At the AMSET without the carriers' screening of phonons (r2SCAN's bands fitted to HSE06's, with spin-orbit coupling) level, Bi2Te2Se (space group R-3m, #166) shows a Seebeck coefficient with 10¹⁹ electrons per cm³ at 600 K by AMSET of -313 μV/K, a rate at which polar phonons scatter electrons in the pure crystal at 600 K of 88.6 per ps, a share of polar phonons in the pure crystal's scattering of electrons at 600 K of 77 % and a conductivity with 10¹⁹ electrons per cm³ at 600 K by AMSET of 110 S/cm.